Computed values

We ran r2SCAN+rVV10 on tetragonal LiF·2H2O in #92 and found that its density ρ is 1.50 g/cm³, its energy relative to competing phases is 39 meV atom⁻¹ and its cohesive energy (E_coh) is 3.76 eV/atom.
We ran DFT (r2SCAN) on monoclinic EuAlH5 in #4 and found that its density ρ is 4.40 g/cm³, its energy relative to competing phases is 5 meV atom⁻¹ and its cohesive energy (E_coh) is 2.89 eV/atom.
When LaPtAl4Si2 in P4/mmm is calculated with DFT (PBE), the density ρ is 5.55 g/cm³, the energy relative to competing phases is -40 meV atom⁻¹, the cohesive energy (E_coh) is 4.73 eV/atom and the density of states at the Fermi level is 0.30 per eV per atom.
When monoclinic Pb3O4 in #12 is calculated with DFT (r2SCAN), the density ρ is 9.32 g/cm³, the energy relative to competing phases is 42 meV atom⁻¹ and the cohesive energy (E_coh) is 3.96 eV/atom. As measured, Pb3O4 (minium, P42/mbc) has a density of 9100 kg/m³. As measured, Pb3O4 (tetragonal, P42/mbc) has a cohesive energy of 3.3927 eV per atom (0 K).
When rhombohedral K3Cu3As2 in #166 is calculated with r2SCAN+rVV10, the density ρ is 3.99 g/cm³, the energy relative to competing phases is -6 meV atom⁻¹ and the cohesive energy (E_coh) is 3.04 eV/atom.
When rhombohedral La2GeI2 in #166 is calculated with r2SCAN+rVV10, the density ρ is 5.35 g/cm³, the energy relative to competing phases is -16 meV atom⁻¹ and the cohesive energy (E_coh) is 4.58 eV/atom.
We ran DFT (r2SCAN) on Ca2Mg3Zn3Ge3 in P-62m and found that its density ρ is 4.19 g/cm³, its energy relative to competing phases is 19 meV atom⁻¹, its cohesive energy (E_coh) is 2.76 eV/atom and its density of states at the Fermi level is 0.22 per eV per atom.
When monoclinic CoFeO3 in #12 is calculated with r2SCAN+U, the density ρ is 5.01 g/cm³ and the energy relative to competing phases is 76 meV atom⁻¹.
When rhombohedral Ga4SnTeSe4 in #160 is calculated with r2SCAN+rVV10, the density ρ is 5.15 g/cm³, the energy relative to competing phases is 51 meV atom⁻¹ and the cohesive energy (E_coh) is 3.44 eV/atom.
We ran r2SCAN+U on triclinic V7O12 in #2 and found that its density ρ is 4.75 g/cm³ and its energy relative to competing phases is 26 meV atom⁻¹.
We ran DFT (r2SCAN) on orthorhombic Cu(AsF6)F in #74 and found that its density ρ is 3.58 g/cm³, its energy relative to competing phases is -15 meV atom⁻¹ and its cohesive energy (E_coh) is 3.56 eV/atom.
We ran DFT (r2SCAN) on Mg2Ti2C in R-3m (no spin) and found that its density ρ is 3.11 g/cm³, its cohesive energy (E_coh) is 4.53 eV/atom and its density of states at the Fermi level is 0.40 per eV per atom.
We ran DFT (r2SCAN) on cubic MnOs in #221 and found that its density ρ is 15.13 g/cm³, its cohesive energy (E_coh) is 5.73 eV/atom and its density of states at the Fermi level is 0.43 per eV per atom.
When orthorhombic Rb3CrO(CO3)2 in #65 is calculated with r2SCAN+U, the density ρ is 3.77 g/cm³ and the energy relative to competing phases is 72 meV atom⁻¹.
When PtCOCl2 in I-4m2 is calculated with r2SCAN+D4, the density ρ is 4.14 g/cm³.
We ran DFT (r2SCAN) on cubic TaRe in #227 and found that its density ρ is 18.96 g/cm³, its energy relative to competing phases is 281 meV atom⁻¹, its cohesive energy (E_coh) is 7.98 eV/atom and its density of states at the Fermi level is 0.65 per eV per atom.
When orthorhombic TlFeCrF6 in #74 is calculated with r2SCAN+U, the density ρ is 5.18 g/cm³ and the energy relative to competing phases is 5 meV atom⁻¹.
When V2O3(OH) in Pm is calculated with r2SCAN+U, the density ρ is 4.36 g/cm³ and the energy relative to competing phases is 27 meV atom⁻¹.
When monoclinic MgAl2H8 in #12 is calculated with DFT (r2SCAN), the density ρ is 1.36 g/cm³, the energy relative to competing phases is 22 meV atom⁻¹ and the cohesive energy (E_coh) is 2.61 eV/atom. Experimentally, MgAl2H8 (P-3m1) has a density of 1.1 g/cm³.
When monoclinic Co4I3Br3Cl2 in #3 is calculated with r2SCAN+U+rVV10, the density ρ is 4.14 g/cm³ and the energy relative to competing phases is 48 meV atom⁻¹.
When triclinic CsGdCl4 in #2 is calculated with DFT (r2SCAN), the density ρ is 3.80 g/cm³, the energy relative to competing phases is 18 meV atom⁻¹ and the cohesive energy (E_coh) is 4.19 eV/atom.
When tetragonal Zr4Co4Si7 in #139 is calculated with DFT (r2SCAN), the density ρ is 6.33 g/cm³, the energy relative to competing phases is 10 meV atom⁻¹, the cohesive energy (E_coh) is 5.72 eV/atom and the density of states at the Fermi level is 0.37 per eV per atom.
When monoclinic GaAlB2O6 in #15 is calculated with DFT (r2SCAN), the density ρ is 4.59 g/cm³, the energy relative to competing phases is 50 meV atom⁻¹ and the cohesive energy (E_coh) is 6.19 eV/atom.
When orthorhombic ThTi2N4 in #19 is calculated with DFT (r2SCAN), the density ρ is 6.51 g/cm³ and the cohesive energy (E_coh) is 6.65 eV/atom.
When GdMg2N2 in P-3m1 is calculated with DFT (r2SCAN), the density ρ is 5.82 g/cm³, the energy relative to competing phases is 258 meV atom⁻¹, the cohesive energy (E_coh) is 4.32 eV/atom and the density of states at the Fermi level is 0.19 per eV per atom.
We ran DFT (r2SCAN) on tetragonal Y2Ni2Ir2P3 in #119 and found that its density ρ is 9.04 g/cm³, its energy relative to competing phases is -31 meV atom⁻¹, its cohesive energy (E_coh) is 5.80 eV/atom and its density of states at the Fermi level is 0.41 per eV per atom.
When rhombohedral Ba2BiNbO6 in #148 is calculated with DFT (r2SCAN), the density ρ is 7.08 g/cm³, the energy relative to competing phases is 22 meV atom⁻¹ and the cohesive energy (E_coh) is 5.68 eV/atom.
When tetragonal SrCuN in #131 is calculated with DFT (r2SCAN), the density ρ is 5.28 g/cm³, the cohesive energy (E_coh) is 4.01 eV/atom and the density of states at the Fermi level is 0.021 per eV per atom.
When rutile MnF2 is calculated with r2SCAN+U, the density ρ is 3.89 g/cm³ and the energy relative to competing phases is -209 meV atom⁻¹. When MnF2 (P42/mnm) is measured, the density is 3.98 g/cm³ (given as specific gravity).
When Ni2MnSi in Fm-3m is calculated with DFT (r2SCAN), the density ρ is 7.33 g/cm³, the energy relative to competing phases is 70 meV atom⁻¹, the cohesive energy (E_coh) is 4.74 eV/atom and the density of states at the Fermi level is 0.50 per eV per atom.
When LiMgZrN2 in P3m1 is calculated with DFT (r2SCAN), the density ρ is 4.60 g/cm³, the cohesive energy (E_coh) is 4.80 eV/atom and the density of states at the Fermi level is 0.25 per eV per atom.
We ran DFT (PBE) on cubic UPd4Au in #216 and found that its density ρ is 13.48 g/cm³, its energy relative to competing phases is 16 meV atom⁻¹, its cohesive energy (E_coh) is 4.40 eV/atom and its density of states at the Fermi level is 1.87 per eV per atom.